Task: estimate the HSE result for the (11-20) face of nickel(II) stannate (NiSnO₃) (R3c, rhombohedral) (O termination above 2 O, from the bulk band edges).
Answer: EA 5.3 eV

Task: estimate the DD-RSH-CAM result for a S vacancy in ordered Zr₀.₅Ti₀.₅S₂ (C2/m, monoclinic) (on the 4i (0.12, 0, 0.77) site) (remark: further charges may be stable).
Answer: E(2+/+) - E_VBM 0.81 eV and E_CBM - E(2+/+) 0.39 eV